DFT results

InAlAs (In fraction 0.75)/InP heterojunction on a (001) InP substrate by HSE06 + spin-orbit coupling => CBM of InP relative to In0.75Al0.25As 0.122 eV, VBM of In0.75Al0.25As relative to InP 0.400 eV, theoretical energy gap of In0.75Al0.25As 0.863 eV, theoretical energy gap of InP 1.38 eV
BaSnO3/LaScO3 heterojunction on a (001) BaSn0.5Ge0.5O3 substrate by a dielectric-dependent hybrid + spin-orbit coupling (remark: this method failed a lab check: barrier for electrons) => CBM of LaScO3 relative to BaSnO3 3.19 eV